Computed values

* isolated slab with 5 metal-atom layers built from bulk P21/c Hf₀.₅Zr₀.₅O₂ in the (111) orientation, Hf and Zr in alternate planes, with 2 × (O replaced by 2 F) on each face per 49 Å² cell: r2SCAN+rVV10 (remark: not checked against measurements; the k-mesh can miss a band edge) electron affinity (EA) from the bulk conduction band minimum, higher-vacuum-level face 4.25 eV, E_vac − E_CBM(bulk) at the face with the lower vacuum level 4.19 eV
* substrate-free ZrO₂ film with a thickness of 4 cation layers, cut parallel to the (111) plane of the polar Pca21 crystal, polar axis c, with 1 × (OH⁻ added on the positive face and H⁺ added on the negative face) per 46 Å² cell: one-shot HSE06 on r2SCAN+rVV10 orbitals and geometries (remark: not checked against measurements; sensitive to the arrangement of H; the k-mesh can miss a band edge) bulk-based EA of the positively polarized surface 2.01 eV, EA (bulk band edge, negative polar face) 1.67 eV
* a free-standing (010) film of 6 cation layers cut from monoclinic (P21/c) HfO2, with 2 × (O added as a peroxide) on each face per 26 Å² cell: one-shot HSE06 on r2SCAN+rVV10 orbitals and geometries (remark: not checked against measurements; the k-mesh can miss a band edge) depth of the bulk conduction band minimum below the mean vacuum level of the two faces 3.15 eV